Computed values

With HSE06 hybrid DFT, we obtain for O_i in a melt-quenched a-InGaZnO4 model, dT/dt = -270 K/ps during the quench (at a site where it rests at charge 0 as a peroxide ion, with O bonded to Ga at 2.05 Å, and O bonded to Zn at 1.98 Å, In at 2.28 Å, In at 2.29 Å, Fermi level at the conduction band minimum, against ½O2) (remark: a learned potential made the glass; not checked against measurements, and a related check on crystals missed; one site in one model) a formation energy in charge state 0 of 1.34 eV. Calculations on the acetylacetonate species RhO(acac) adsorbed on the (111) face of rhodium (acac: acetylacetonate) with RPBE//rev-vdW-DF2 (remark: the same calculation in rev-vdW-DF2 missed its lab check) yield an E_f (vs. Rh(s), CH4(g), H2O(g), H2(g)) of 8.02 eV. With HSE06 hybrid DFT, we obtain for nitrogen substituting for oxygen in amorphous In2O3 (site-averaged, E_F at the CBM, relative to ½N2 and ½O2) (remark: a learned potential made the glass; not checked against measurements, and a related check on crystals missed; a single hole may be bound too weakly) a formation energy in charge state 0 of 4.72 eV. With r²SCAN+rVV10//rev-vdW-DF2, we obtain for Ru(CH2CHCCH2)(PhEt) adsorbed on Ru(10-15) (PhEt: ethylbenzene) (remark: the same calculation in rev-vdW-DF2 missed its lab check; some starts fell apart, so it may be short-lived) a formation energy, ΔE_form, using solid Ru, CH4 gas and H2 gas as references of 8.67 eV. Calculations on SiN/Al3Sc(111) with mixed Al/Sc termination with r²SCAN+rVV10//rev-vdW-DF2 (remark: the same calculation in rev-vdW-DF2 missed its lab check) yield an E_f [NH3(g)/SiH4(g)/H2(g) reference] of -0.40 eV. Calculations on NH2 adsorbed on Si-terminated ZrSi2(021) (axes c < a < b) with optB88-vdW//rev-vdW-DF2 (remark: the same calculation in rev-vdW-DF2 missed its lab check) yield an E_f (vs. NH3(g), H2(g)) of -1.49 eV. With RPBE//rev-vdW-DF2, we obtain for cyclo[CH2CH2CHCHCH] adsorbed on Sc/Si-terminated ScSi(010) (axes c < a < b) (remark: the same calculation in rev-vdW-DF2 missed its lab check) an E_f (vs. CH4(g), H2(g)) of 5.55 eV. Calculations on Al(CH3)3F on the (111) surface of molybdenum with r²SCAN+rVV10//rev-vdW-DF2 (remark: the same calculation in rev-vdW-DF2 missed its lab check; some starts fell apart, so it may be short-lived) yield an E_f (vs. Al(s), CH4(g), HF(g), H2(g)) of -1.74 eV. With r2SCAN meta-GGA, we obtain for substitutional N at the O site in a-InGaZnO with In:Ga:Zn = 3:1:2 (for E_F at the conduction band minimum and ½N2 and ½O2 reservoirs, at the oxygen site formerly bound to indium at 2.07, 2.13 and 2.15 Å) (remark: a learned potential made the glass; not checked against measurements, and a related check on crystals missed; one site in one model; includes a lasting rearrangement of the glass) a formation energy in charge state +1 of 4.89 eV. With optB88-vdW//rev-vdW-DF2, we obtain for Al(N(CH3)3) adsorbed on Pt(111) (remark: the same calculation in rev-vdW-DF2 missed its lab check) an E_f (vs. Al(s), CH4(g), NH3(g), H2(g)) of -1.18 eV. With optB88-vdW//rev-vdW-DF2, we obtain for IrF2 adsorbed on Si-terminated IrSi(011) (axes b < a < c) (remark: the same calculation in rev-vdW-DF2 missed its lab check; some starts fell apart, so it may be short-lived) a formation energy, ΔE_form, using solid Ir, HF gas and H2 gas as references of 0.92 eV. Calculations on molecular N2 at an interstitial site in a-In-Ga-O (In:Ga atomic ratio 1:1) (vs. gas-phase N2, Fermi level set to the CB edge, site by a void, relaxed structure for q = 0: N2 molecule, zero metal coordination on each N) with HSE06 hybrid DFT (remark: a learned potential made the glass; not checked against measurements; without dispersion; one site in one model) yield a formation energy in charge state 0 of 1.00 eV. With optB88-vdW//rev-vdW-DF2, we obtain for Ni(tmeda) adsorbed on Ni-terminated δ-Ni2Si(100) (axes b < a < c) (tmeda: tetramethylethylenediamine) (remark: the same calculation in rev-vdW-DF2 missed its lab check) an E_f (vs. Ni(s), CH4(g), NH3(g), H2(g)) of 3.12 eV. Calculations on atomic H adsorbed on Ni/Si-terminated NiSi(111) precovered with 5.2 H per nm² (1.16 nm² cell) with r²SCAN+rVV10//rev-vdW-DF2 (remark: the same calculation in rev-vdW-DF2 missed its lab check on clean surfaces; the layer rearranges into a higher form than its reference, and a lower one may exist; the search may have missed a lower arrangement of the layer) yield an E_form (ref. H2(g)) of -0.07 eV and a change in adsorption energy relative to the clean surface (positive = weaker binding) of 0.68 eV. With RPBE//rev-vdW-DF2, we obtain for CH3C(CH)OH on the (111) surface of nickel (remark: the same calculation in rev-vdW-DF2 missed its lab check) an E_f [CH4(g)/H2O(g)/H2(g) reference] of 3.97 eV. With r2SCAN meta-GGA, we obtain for F-doped amorphous In-Ga-O (one F_O, In:Ga = 1:2) (at an O site originally bonded to Ga at 1.85 Å, In at 2.12 Å, In at 2.19 Å, Ga at 2.21 Å, Fermi level at the conduction band minimum, against ½F2 and ½O2) (remark: a learned potential made the glass; not checked against measurements; one site in one model) a formation energy in charge state +1 of -0.51 eV. Calculations on CHCHCHCHC* on mixed Ru/Si-terminated RuSi(110) (CsCl structure) with RPBE//rev-vdW-DF2 (remark: the same calculation in rev-vdW-DF2 missed its lab check; the surface itself rearranges) yield an E_f (vs. CH4(g), H2(g)) of 7.54 eV. With rev-vdW-DF2, we obtain for C2 surface species on an MoSi2(112) slab (tetragonal, Si-terminated) (remark: this method missed its lab check) an E_f (vs. CH4(g), H2(g)) of 4.04 eV. With r²SCAN+rVV10//rev-vdW-DF2, we obtain for Ti(CH3CH(CH2)CH3)Cl3 adsorbed on Al-terminated Al3Ti(110) (remark: the same calculation in rev-vdW-DF2 missed its lab check) an E_f (vs. Ti(s), CH4(g), HCl(g), H2(g)) of -3.34 eV. Calculations on O interstitial in 1:4:1 (In:Ga:Zn) amorphous In-Ga-Zn oxide (at a site where it rests at charge 0 as a peroxide ion, with O bonded to Ga at 1.84 Å, Zn at 2.04 Å, and O bonded to In at 2.22 Å, Ga at 2.28 Å, Fermi level at the conduction band minimum, against ½O2) with HSE06 (relaxed in HSE06) (remark: a learned potential made the glass; not checked against measurements, and a related check on crystals missed; one site in one model; includes a lasting rearrangement of the glass) yield a formation energy in charge state 0 of 1.14 eV and a formation energy in charge state -2 of -2.04 eV. With r2SCAN meta-GGA, we obtain for substitutional F at the O site in a-InGaZnO with In:Ga:Zn = 4:2:3 (original site bonds O–Ga 1.83 Å, O–Zn 2.03 Å, O–In 2.18 Å, E_F = E_CBM, chemical potentials from ½F2 and ½O2) (remark: a learned potential made the glass; not checked against measurements; one site in one model; in a larger cell the conduction band may take its electrons) a formation energy in charge state -1 of 1.15 eV. With HISS, we obtain for substitutional N at the O site in a-InGaZnO with In:Ga:Zn = 1:2:1 (site: O, original coordination: 2 Ga (1.85, 1.86 Å) + 1 In (2.22 Å), Fermi level: CBM, reference states: ½N2 and ½O2) (remark: a learned potential made the glass; not checked against measurements, and a related check on crystals missed; one site in one model; includes a lasting rearrangement of the glass) a formation energy in charge state +1 of 6.44 eV and a formation energy in charge state -1 of 3.50 eV. Calculations on SiF3 surface species on an WSi2(112) slab (tetragonal, Si-terminated) with r²SCAN+rVV10//rev-vdW-DF2 (remark: the same calculation in rev-vdW-DF2 missed its lab check) yield an E_f [HF(g)/SiH4(g)/H2(g) reference] of -4.99 eV. Calculations on CH3CC(O)CCHCHC adsorbed on Ir(111) with RPBE//rev-vdW-DF2 (remark: the same calculation in rev-vdW-DF2 missed its lab check) yield an E_f [CH4(g)/H2O(g)/H2(g) reference] of 9.81 eV. With HISS, we obtain for an H2O impurity (one molecule, intact or as two OH) in amorphous 3:1:1 In-Ga-Zn oxide (mean over sites beside voids, Fermi level at the conduction band minimum, against water vapour) (remark: a learned potential made the glass; not checked against measurements, and a related check on crystals missed; without dispersion) a formation energy (charge 0, as two hydroxyls) of -1.12 eV and a formation energy (charge 0, as a whole molecule) of -0.50 eV. With DD-PBE0, we obtain for Cl interstitial in 2:1:1 (In:Ga:Zn) amorphous In-Ga-Zn oxide (at a site where it rests at charge -1 as a chloride ion, with Cl bonded to Zn at 2.53 Å, Ga at 2.58 Å, In at 2.68 Å, Fermi level at the conduction band minimum, against ½Cl2) (remark: a learned potential made the glass; not checked against measurements; one site in one model) a formation energy in charge state -1 of -0.69 eV. With DD-PBE0, we obtain for nitrogen substituting for oxygen in amorphous Ga2O3 (for E_F at the conduction band minimum and ½N2 and ½O2 reservoirs, at the oxygen site formerly bound to gallium at 1.90, 1.90 and 1.98 Å) (remark: a learned potential made the glass; not checked against measurements, and a related check on crystals missed; a single hole may be bound too weakly; one site in one model) a formation energy in charge state 0 of 4.59 eV. Calculations on one added water molecule (whole or as two hydroxyls) in amorphous Ga-Zn oxide (Ga:Zn = 1:5) (at a site beside a void where it rests at charge 0 as two hydroxyls, with O bonded to Ga at 1.89 Å, Zn at 1.98 Å, and O bonded to Zn at 1.95 Å, Zn at 2.02 Å, Zn at 2.11 Å, Fermi level at the conduction band minimum, against water vapour) with HSE06 hybrid DFT (remark: a learned potential made the glass; not checked against measurements, and a related check on crystals missed; without dispersion; one site in one model) yield a formation energy in charge state 0 of -1.73 eV. With r²SCAN+rVV10//rev-vdW-DF2, we obtain for adsorbed CHC on the aluminum-terminated (001) surface of θ-phase CuAl2 precovered by 13.7 oxygen atoms per square nanometer (lateral cell area: 1.46 nm²) (remark: the same calculation in rev-vdW-DF2 missed its lab check on clean surfaces; the surface itself rearranges; the layer rearranges into a lower form than its reference; the layer has a lower arrangement that the search missed; may include a further rebuilding of the surface) an E_f (vs. CH4(g), H2(g)) of 3.60 eV and a change in adsorption energy relative to the clean surface (positive = weaker binding) of -0.04 eV. With HSE06 hybrid DFT, we obtain for interstitial O in amorphous In-Ga oxide (In:Ga = 3:1) (at a site where it rests at charge 0 as a peroxide ion, with O bonded to In at 2.23 Å, In at 2.24 Å, and O bonded to In at 2.07 Å, In at 2.17 Å, Fermi level at the conduction band minimum, against ½O2) (remark: a learned potential made the glass; not checked against measurements, and a related check on crystals missed; one site in one model) a formation energy in charge state 0 of 0.84 eV and a formation energy in charge state -2 of -0.49 eV. Calculations on CHCHCHCCH adsorbed on RhSi(011) (MnP type, b < a < c setting) with Si termination with rev-vdW-DF2 (remark: this method missed its lab check) yield an E_f (vs. CH4(g), H2(g)) of 6.21 eV. Calculations on N-doped amorphous Ga-Zn-O (one N_O, Ga:Zn = 5:1) (for E_F at the conduction band minimum and ½N2 and ½O2 reservoirs, at the oxygen site formerly bound to gallium at 1.87, 1.93 and 1.95 Å) with DD-PBE0 (remark: a learned potential made the glass; not checked against measurements, and a related check on crystals missed; one site in one model) yield a formation energy in charge state +1 of 6.74 eV and a formation energy in charge state -1 of 2.81 eV.